Q: What does r2SCAN+rVV10 give for acetylacetone (enol) adsorbed on fluorinated wurtzite ZnO(10-10), with 11.9 F per nm² (coverage 0.75 per nm², intact) (remark: the surface is metastable, as it has a lower form; at best metastable, as a reacted form is lower in r2SCAN+rVV10; a bond of the surface opens)?
A: The shortest interfacial O-Zn bond, adsorbate O to substrate Zn is 2.00 Å, the largest C-O bond length change upon adsorption is 0.032 Å, the largest O-H bond length change upon adsorption is -0.028 Å and the largest Δd(C-C) on adsorption is -0.024 Å.